First-principles data

According to GGA-PBEsol, the (010) facet of barium gallium arsenide (BaGa₂As₂) in P2₁/c, #14 (t_film = 19.7 Å) has a conduction band minimum below the vacuum level of 2.69 eV.
According to r²SCAN, the (100) facet of disodium tellurite in Pma2, #28 (t_film = 10.6 Å) (remark: doubtful) has a conduction band minimum below the vacuum level of 1.13 eV.
At the GGA-PBE level, the (101̄0) facet of magnesium lithium phosphide (MgLiP) in P6̄2m, #189 (t_film = 11.3 Å) shows a conduction band minimum below the vacuum level of 3.13 eV.
At the r²SCAN level, the (100) facet of mercury lithium telluride (HgLiTe) in Pnma, #62 (t_film = 7.8 Å) shows a conduction band minimum below the vacuum level of 3.98 eV.
According to revTPSS, the (100) facet of mixed-valence perovskite CsAuBr₃ (t_film = 4.0 Å) has a conduction band minimum below the vacuum level of 5.09 eV.
According to HSE06@PBE, the (100) facet of orthorhombic zinc germanium nitride (t_film = 5.4 Å) has a conduction band minimum below the vacuum level of 3.74 eV.
According to r2SCAN+D4, the (112̄0) facet of ordered Hg₀.₅Zn₀.₅S₀.₅Se₀.₅ in P3m1, #156 (t_film = 4.0 Å) has a conduction band minimum below the vacuum level of 3.72 eV.
According to PBE+D3(BJ), an ultrathin sheet of palladium platinum chloride (PdPtCl₄) in Pc, #7 (N = 2 layers) has a conduction band minimum below the vacuum level of 5.23 eV.
According to DFT-LDA, the (010) facet of GeSi₅ in Imm2, #44 (11.7 Å layer with hydrogen surface passivation) has a conduction band minimum below the vacuum level of 3.77 eV.
According to GGA-PBEsol, a (101̄0)-oriented film of zinc(II) selenide (roughly 14 angstroms thick) has a conduction band minimum below the vacuum level of 4.05 eV.
At the PBE+D3(BJ) level, the (112̄0) facet of ordered Rb₀.₅K₀.₅Cl in R3̄m, #166 (t_film = 6.8 Å) shows a conduction band minimum below the vacuum level of 1.49 eV.
At the PBE+D3 level, a sheet of CdBrI in P3m1 (4 layers) (remark: doubtful) shows a conduction band minimum below the vacuum level of 4.91 eV.